Calculated properties

DFT (r2SCAN) predicts that tellurium at the Σ3 (111)[1-10] symmetric tilt grain boundary in fcc copper (most stable site, one solute atom per 0.66 nm²) has a shortest Te-Cu distance from the solute of 2.62 angstrom, a Bader partial charge of the Te impurity atom of -0.15 e and a Voronoi cell volume of the Te solute of 12.9 Å^3.